First-principles data

Formula & System & Functional & Remark & C_Q(¹⁷O) [MHz] \\
\hline
indium zinc oxide (amorphous, 2 In per 1 Zn) & O atom (bonded to 1 In and 3 Zn; 3.34 Å from the defect) at an O vacancy with one H 3.8 Å away (charge -1; as H on metal; the missing O was bonded to 3 In and 1 Zn; the metals nearest to the vacant site are Zn at 1.8 Å, In at 1.8 Å, In at 2.2 Å, Zn at 2.9 Å and In at 3.2 Å) & LAK on r2SCAN geometries & such values missed their lab check; a learned potential made the glass; it may ionize in a larger cell; metals trap two of the electrons, and in HSE06 such forms are almost never as stable as charge +1 & 1.33 \\
indium zinc oxide (amorphous, 1 In per 1 Zn) & O atom (bonded to 2 In and 2 Zn; 2.60 Å from the defect) at an O vacancy (charge +2; the missing O was bonded to 3 In and 1 Zn; nearest metals Zn at 1.8 Å, In at 2.5 Å, In at 2.7 Å, In at 2.7 Å and Zn at 3.0 Å) & HSE06 on r2SCAN geometries & such values missed their lab check; a learned potential made the glass; includes a lasting rearrangement of the glass & -1.57 \\